Calculated properties

tetragonal Ti-Ta-Ru compound Ti2Ta2Ru (space group I4/mmm, no. 139) | PET-OMat-S (machine-learned potential) | wavenumber of the lowest-lying optical phonon at the Brillouin zone centre (negative if imaginary): 88.79 cm-1
monoclinic Zn3Cd3S2Te4 (space group Cm, no. 8), +0.5% biaxial strain in the (001) plane | r2SCAN | wavenumber of the lowest-lying optical phonon at the Brillouin zone centre (negative if imaginary): 24.35 cm-1
rhombohedral AuBa2O2Cl (space group R-3m, no. 166), -1% biaxial strain in the (11-20) plane | r2SCAN | wavenumber of the lowest-lying optical phonon at the Brillouin zone centre (negative if imaginary): 44.13 cm-1 | ⟨ε_∞⟩: 3.501 | long-wavelength index of refraction (isotropic average): 1.871
trigonal Ru-Cu-Al compound Ru2CuAl3 (space group P3m1, no. 156) | PBEsol | wavenumber of the lowest-lying optical phonon at the Brillouin zone centre (negative if imaginary): 71.39 cm-1 | ab-plane electron-phonon resistivity at 300 K: 34.50 μΩ·cm | c-axis ρ_e-ph at 300 K: 259.3 μΩ·cm | λ_e-ph: 0.510 | electron mean free path at 300 K: 4.048 nm
orthorhombic Pd2CaAsP3 (space group Imm2, no. 44) | r2SCAN | wavenumber of the lowest-lying optical phonon at the Brillouin zone centre (negative if imaginary): 53.46 cm-1
tetragonal Pb4GeS3Se2 (space group I4mm, no. 107) | r2SCAN | wavenumber of the lowest-lying optical phonon at the Brillouin zone centre (negative if imaginary): -112.8 cm-1
hexagonal titanium(IV) sulfide (space group P63mc, no. 186) | optB88-vdW | wavenumber of the lowest-lying optical phonon at the Brillouin zone centre (negative if imaginary): 19.02 cm-1
triclinic GaInCu2Te2Se2 (space group P1, no. 1) | PBEsol | wavenumber of the lowest-lying optical phonon at the Brillouin zone centre (negative if imaginary): 55.19 cm-1